With r²SCAN, we obtain for tetragonal AcRu2P2 [I4/mmm, #139] an E_f of -1.1 eV atom⁻¹.

Calculations on orthorhombic Na2MoO4 [Pnma, #62] with r²SCAN yield a bulk modulus of 35 GPa.